According to HSE06, Cs2Rb2Li2BiSb in Pm (remark: doubtful: it includes the strain energy of another functional's geometry) has a mixing energy relative to CsRbLiSb and CsRbLiBi in the P21/m structure of 0.264 meV atom⁻¹.

According to GGA-PBEsol, WRhPtNi in I-4m2 has an average volume per atom of 13.5 Å³/atom.